First-principles data

Task: estimate the r²SCAN+rVV10 result for trigonal CsBa$_6$ScRu$_4$O$_{18}$ (P3m1, no. 156).
Answer: formation energy -2.36 eV per atom

Task: estimate the r2SCAN result for monoclinic PrAgSe$_2$ (P2$_1$/c, no. 14).
Answer: formation energy -1.43 eV per atom

Task: estimate the r2SCAN result for monoclinic Ca$_2$ScRhO$_6$ (P2$_1$/c, no. 14).
Answer: formation energy -2.58 eV per atom

Task: estimate the r²SCAN+rVV10 result for monoclinic CsAlTe$_2$ (C2/m, no. 12).
Answer: formation energy -0.99 eV per atom

Q: What does r2SCAN give for SmZrO2N (Pmn21)?
A: The formation energy is -3.05 eV per atom.

Task: estimate the r²SCAN+U result for orthorhombic ZnFe$_7$Si$_4$O$_{16}$ (Pmn2$_1$, no. 31).
Answer: formation energy -2.21 eV per atom

Task: estimate the vdW-DF3-opt2 result for rhombohedral Nb$_2$SiS$_4$F$_3$ (R3m, no. 160).
Answer: formation energy -1.87 eV per atom

Q: What does r2SCAN give for tetragonal BaSrTiO$_4$ (P4/nmm, no. 129)?
A: The formation energy is -3.31 eV per atom.
In experiments on BaSrTiO4 (phase not stated), the formation enthalpy is -2276.1 kJ/mol.

Task: estimate the r²SCANh result for CuZn23Mo7TcN32 (P1).
Answer: formation energy -0.31 eV per atom

Task: estimate the r2SCAN result for BaAc2Al2TiO9 (Cmmm).
Answer: formation energy -3.52 eV per atom

Task: estimate the HSE06 result for karrooite (magnesium dititanate) (Cmcm, no. 63).
Answer: formation energy -3.15 eV per atom
In the lab, it shows a formation enthalpy of -2509.3 kJ/mol, or -3.251 eV/atom (298 K, solution calorimetry).

Q: What does r²SCAN+rVV10 give for Ga3BO6 (Pnma)?
A: The formation energy is -2.26 eV per atom.

Task: estimate the r²SCAN+rVV10 result for BaSc2RuSb (I4/mmm).
Answer: formation energy -0.91 eV per atom

Task: estimate the r²SCAN+D4 result for orthorhombic Sr$_3$VSe$_5$ (Pnma, no. 62).
Answer: formation energy -1.76 eV per atom

Task: estimate the r²SCAN+D4 result for hexagonal Ga$_6$ThTe$_8$ (P6$_3$/mmc, no. 194).
Answer: formation energy -0.56 eV per atom

Task: estimate the r²SCAN+rVV10 result for triclinic SnTaS$_3$ (P1, no. 1).
Answer: formation energy -0.92 eV per atom

Task: estimate the r²SCAN+rVV10 result for 4H-indium nitride.
Answer: formation energy -0.14 eV per atom
When InN (wurtzite, P63mc) is measured, the formation enthalpy is -4.6 kcal/mol, or -0.0997 eV/atom (298 K).

Task: estimate the r²SCAN+rVV10 result for tetragonal MgCdZn$_2$Te$_4$ (I$\bar{4}$2m, no. 121).
Answer: formation energy -0.64 eV per atom

Q: What does r2SCAN give for LiSr2Zn2GaN4 (Cm)?
A: The formation energy is -0.56 eV per atom.

Q: What does r2SCAN give for trigonal NiZr$_3$Te$_6$ (P$\bar{3}$1m, no. 162)?
A: The formation energy is -0.89 eV per atom.

Task: estimate the r2SCAN result for rhombohedral Ti$_6$TaC$_7$ (R$\bar{3}$, no. 148).
Answer: formation energy -0.98 eV per atom

Task: estimate the r²SCAN+rVV10 result for monoclinic Mg$_2$HfTiN$_4$ (P2/m, no. 10).
Answer: formation energy -1.66 eV per atom

Q: What does r²SCAN+U give for monoclinic LiVO$_3$ (lithium metavanadate) (P2$_1$/c, no. 14)?
A: The formation energy is -2.41 eV per atom.

Task: estimate the r2SCAN result for orthorhombic V$_3$WO$_8$ (Cmmm, no. 65).
Answer: formation energy -2.58 eV per atom